r2SCAN meta-GGA gives a Ga atom (bonded to 4 O; 3.21 Å from the defect) at interstitial H (charge -1; as H on metal; nearest metals Ga at 1.5 Å, Ga at 3.0 Å, In at 3.0 Å, Ga at 3.1 Å and Ga at 3.2 Å) in amorphous InGaO_x (In/Ga = 3/1) (remark: not checked against measurements; a learned potential made the glass; usually not the lowest form at this charge; without the cell's charged background, about 0.2 eV higher per unit of positive charge; with the core hole its sign may differ) an initial-state Ga 1s core-level binding energy shift relative to the Ga average in the defect-free film of -0.27 eV and a Ga 1s binding energy shift in the initial-state approximation, relative to the same atom without the defect of -0.07 eV.
transition-state theory on optB88-vdW//r²SCAN+rVV10 predicts that the reaction HfCp(NMe2)3 → Hf(C5H5)(NMe2)2* + NMe2* (HfCp(NMe2)3 = (cyclopentadienyl)tris(dimethylamido)hafnium) at a full inhibitor layer of trimethoxy(propyl)silane (bound by Si(nPr)(OMe)3 → SiC6H15O3* + ½ H2; 1.9 per nm²) on bare Ru(0001) (1.57 nm² cell, gas at 10 Pa) (remark: not checked against measurements; the inhibitors move aside, over an unknown barrier; with estimated vibrations) has a common logarithm of the forward reaction rate coefficient (per second, from the adsorbed state) at 250 °C of -17.6.
LAK on r²SCAN geometries gives a Ga atom (neighbours O at 1.83, 1.84 and 1.87 Å; nearest metal Zn at 2.95 Å; 1.78 Å from the defect) with the most spin in its sphere at an O vacancy (charge +1; the missing O was bonded to 1 Ga and 2 Zn; nearest metals Ga at 1.8 Å, Zn at 2.0 Å, Zn at 2.4 Å, Zn at 3.5 Å and Zn at 3.7 Å) in a-In–Ga–Zn–O with cation ratio In:Ga:Zn = 1:1:2 (remark: not checked against measurements; a learned potential made the glass; the isotropic part lacks core polarization; this form is never the stable one in HSE06) a Fermi contact term of the ⁶⁹Ga nucleus of 1450 MHz, a principal value of A(⁶⁹Ga) with the smallest magnitude of 1387 MHz, an intermediate-magnitude principal component of the gallium-69 hyperfine interaction of 1391 MHz and a ⁶⁹Ga hyperfine tensor eigenvalue of greatest magnitude of 1572 MHz.
transition-state theory on ωB97M-V//r²SCAN+rVV10 predicts that HfCl4 adsorbed on a full inhibitor layer of butylphosphonic acid (bound by BuPO3H2 + OH* → PC4H10O3* + H2O; 3.4 per nm²) on amorphous MoO3 with an OH density of 4.1 nm⁻², as a model of native Mo oxide (1.46 nm² cell, gas at 10 Pa) (remark: not checked against measurements; a structure isn't fully relaxed; one patch of a glass that a learned potential made; with estimated vibrations) has a log10 of the fractional coverage of physisorbed or chemisorbed intact molecules in equilibrium with the gas at 250 °C, not counting reactions of 0.0.
PBEsol on rescaled r²SCAN geometries predicts that O trapped at a vacancy of Ir in IrAl in Pm-3m (O next to 4 Al and 1 Ir) (remark: not checked against measurements; the real crystal is probably full of vacancies, unlike this ideal one) has an E_b of interstitial O to the vacancy (no ZPE, E_b > 0 for attraction) of 2.67 eV and a trapping energy of interstitial oxygen at the vacancy (positive if trapping is favourable, including r2SCAN zero-point energy) of 2.70 eV.
HSE06 on r²SCAN geometries gives an O atom (bonded to 1 In and 2 Ga; 3.83 Å from the defect) at interstitial H (charge -1; as a hydroxyl; nearest metals Zn at 2.4 Å, In at 2.6 Å, In at 2.6 Å, Zn at 2.8 Å and In at 3.2 Å) in amorphous InGaZnO4 (remark: such values missed their lab check; a learned potential made the glass; it may ionize in a larger cell; metals trap two of the electrons, and in HSE06 such forms are almost never as stable as charge +1; includes a lasting rearrangement of the glass) a C_Q(¹⁷O) of 5.36 MHz.
RPBE gives Zn at the Σ5 (001) twist grain boundary in fcc Rh (one solute atom per 0.72 nm²) (remark: only its sign in r2SCAN was checked against measurements) a solute-induced change in the work of separation per solute atom in the Rice-Wang model, lowest-energy site on either fracture surface (negative = embrittling) of -0.37 eV.
HSE06-D3//r²SCAN+rVV10 gives AlMe2Cl adsorbed on bare amorphous Al2O3 (coverage 0.90 per nm², reacted: split into AlC2H6 (on Al and O) and Cl (on Al), 1 Al-Cl bond opened) (remark: not checked against measurements; one small patch, and a learned potential made the glass; counts from the monomer, though the vapour can be largely dimers; other products may be lower) an energy change on reactive adsorption of the gas-phase molecule (negative if exothermic) of -3.37 eV.
scalar-relativistic r²SCAN gives an isolated system of one neutral boron atom and one neutral yttrium atom (lowest electronic state found, relative to the separate atoms) (remark: not checked against measurements) an interaction energy at a separation of 0.9 Å of 61.81 eV, an interaction energy at a separation of 1 Å of 37.45 eV, an interaction energy at a separation of 1.1 Å of 22.62 eV, an interaction energy at a separation of 1.2 Å of 13.70 eV, an interaction energy at a separation of 1.3 Å of 8.250 eV and an interaction energy at a separation of 1.4 Å of 4.741 eV.
DD-PBE0 on HSE06 geometries predicts that the vacancy–boron complex (V_{Si}–B_{Si}) in Si-I (charge 0, spin 1/2, about Cs symmetry, nucleus: Si with 4 Si at 2.34 to 2.38 Å, 5.94 Å from the atom with the most spin, mean of 2 alike) (remark: the isotropic part lacks core polarization) has an A_iso(²⁹Si) of -18.0 MHz and a ²⁹Si anisotropic HFCC A_aniso (A∥ = A_iso + 2A_aniso) of -3.45 MHz.
r²SCAN+rVV10 gives the etch step (*O)2SiF2 + HCl(g) → (*O)SiClF2 + *OH (HCl breaking the Si-O back bond; once the site has reacted with 1 HF) on OH-covered amorphous SiO2 (4.1 nm⁻²) (at a site where one Si atom starts bonded to F at 1.57, F at 1.58, O at 1.59, O at 1.61 Å, 1.45 nm² cell) (remark: this method missed its lab check on barriers; one patch of a glass that a learned potential made; one site of one small amorphous model; the surface is metastable, as it has a lower form) an intrinsic activation energy (relative to the adsorbed reactant) of 1.33 eV, a TS energy relative to separated reactants of 0.92 eV and a reverse activation energy of 0.94 eV.
r²SCAN+rVV10 predicts that single Mg atom on freestanding pristine monolayer 1T-HfS2 (at the transition state for passing through) has a vertical distance from the sheet midplane of 0.00 Å, an atoms-in-molecules (AIM) charge on Mg of 1.65 e, a minimum Mg–S distance of 2.40 Å, a minimum Mg–Hf distance of 2.69 Å and an E_def of the sheet of 4.56 eV.
transition-state theory on optB88-vdW//r²SCAN+rVV10 (no better than guessing on published processes) predicts that the initial uptake of bis(ethylbenzene)molybdenum after the inhibitor trimethoxy(propyl)silane (100 Pa; a full layer wherever it stays) on bare TiN(100) versus amorphous SiO2 with 4.1 OH per nm² (precursor at 10 Pa) (remark: r2SCAN+rVV10 missed its lab check on sticking probabilities; first steps on ideal surfaces, not a film's selectivity; one patch of a glass that a learned potential made; the limits are for a further step that takes 1 s or no time; the slab has a lower form; this approach missed its lab check on selectivity; uptake on SiO2 is rough; uptake on TiN(100) may be too high) has a lower end of the estimated range of log10 of the TiN(100) versus SiO2 uptake-rate ratio at 150 °C of -16.8 and an upper limit of lg(R_TiN(100)/R_SiO2) at T = 150 °C of -13.6.
rev-vdW-DF2 predicts that the elementary step HCl* → Cl* + H* on O/Ir(111) (O precoverage 5.8 nm⁻²) (1.03 nm² cell) (remark: this method missed its lab check on clean surfaces' barriers; an adsorbed state may be short-lived) has a forward barrier E_a,fwd, referenced to the adsorbed reactant of 0.19 eV.
rev-vdW-DF2//r²SCAN+rVV10 gives the reaction Mo(NtBu)2(NMe2)2 → Mo(NtBu)2(NMe2)* + NMe2* (Mo(NtBu)2(NMe2)2 = bis(tert-butylimido)bis(dimethylamido)molybdenum) at a full inhibitor layer of butanal (bound by butanal → C4H7O* + ½ H2; 4.0 per nm²) on bare W(110) (1.48 nm² cell) (remark: not checked against measurements; a structure isn't fully relaxed; from a constrained structure, not a true saddle; the inhibitors move aside, over an unknown barrier) a TS energy relative to separated reactants of 4.23 eV, an E_a from the adsorbed state of 4.79 eV and an inhibitor-induced shift in transition-state energy (inhibited minus uninhibited surface, each at its best site) of 8.98 eV.
r²SCAN+rVV10 gives the reaction NH3(g) → N(surface) + 3/2 H2(g) on initially bare Al(111), after adsorbing 10.9 N per nm² (0.83 nm² cell) (remark: this method missed its lab check; a rebuilt layer, which a real surface needn't reach) a mean energy change of the reaction on going from zero to this coverage of -1.05 eV.
DFT (PBEsol) predicts that tetragonal Mo5Si3 (remark: not checked against measurements) has a combined area of the spin-up and spin-down Fermi surfaces of 19.7 Å⁻², a mean Fermi velocity v_F of 3.60 ×10⁵ m/s and a density of states at the Fermi level of 0.531 states/(eV atom).
DFT (PBEsol) predicts that Ruddlesden-Popper Sr2TiO4 with 1 Sr replaced by Ca per 4 formula units (stress-free, space group Cm, the ideal Ruddlesden-Popper cell's axes a ≤ b) (remark: not checked against measurements; includes local shifts around the defects) has an average Ti polar off-centering along a of 0.000 Å, a mean polar off-centring of titanium along the b axis of 0.028 Å and an average polar displacement of Ti along c of 0.005 Å.
HSE06 + Boltzmann transport with a constant mean free path gives 4H-Ag (r2SCAN structure) (remark: the same calculation in r2SCAN missed its lab check) an apparent carrier concentration from the magnitude of the mean Hall coefficient at 295 K of 9.08 ×10²² cm⁻³ and a Hall-effect mobility at 295 K per nm of carrier mean free path of 0.795 cm²/(V s).
optB86b-vdW on r²SCAN geometries gives vacancy-mediated migration of lithium in Ti2N in P42/mnm, No. 136 (on Ti's site, paired with a vacancy of Ti, rich limits set by the pure elements or spontaneous vacancies, ignoring other compounds) (remark: the same calculation in r2SCAN missed its lab check; diffusion in real samples may be far faster) a diffusion activation energy at the equilibrium vacancy concentration under Ti-rich conditions of 5.89 eV and a diffusion activation energy at the equilibrium vacancy concentration under N-rich conditions of 3.71 eV.
r²SCAN-D4//ωB97X-D3(BJ) predicts that the gas-phase ligand exchange MoH2Cp2 + AlH3 → MoH3Cp + AlH2Cp (remark: not checked against measurements; the saddle lies below the separated products) has a TS enthalpy relative to isolated reactants (triplet surface, T = 298 K) of 53.4 kJ mol⁻¹.
harmonic transition-state theory on r²SCAN+rVV10//rev-vdW-DF2 gives the reaction of surface-bound MoNCl4 with one hydrogen adatom that leaves MoNCl3 and HCl adsorbed on the Mo/N-terminated (001) face of beta-phase Mo2N (remark: the same calculation in rev-vdW-DF2 missed its lab check on barriers; the saddle is only one stage's, and another may be higher; DFT didn't follow the whole path; the saddle is mainly another motion than the bond's breaking) a log10 of the site-normalized forward rate constant in s⁻¹ at unit coverages, 200 °C of -15.2, a log10 of the site-normalized forward rate constant in s⁻¹ at unit coverages, 300 °C of -10.2, a log10 of the site-normalized forward rate constant in s⁻¹ at unit coverages, 400 °C of -6.6 and a log10 of the reverse rate coefficient in s⁻¹ per surface site at 300 °C, for unit coverages of the reacting species of -3.0.
HSE06+rVV10 on r²SCAN+rVV10 geometries gives one Ir atom on free-standing pristine monolayer 1H-MoSe2 (where it lands, in a periodic sheet of 81 atoms) a HOMO energy referenced to vacuum at the atom-bearing face of -5.35 eV and a bottom empty electronic level, measured from the vacuum level on the side where the atom sits of -4.40 eV.
r²SCAN+rVV10 predicts that one NH3 molecule in Si4O5N2 glass (at one cell's lowest site, centred 2.43 Å from the nearest atom of the undisturbed glass, closest contact N to Si 1.84 Å, at rest) (remark: a learned potential made the glass; bonds of the glass change) has a net molecular charge (Bader) of 0.04 e, a maximum bond length in the molecule of 1.033 Å, a maximum atomic displacement of the glass of 0.68 Å and an energy cost of deforming the glass of 1.31 eV.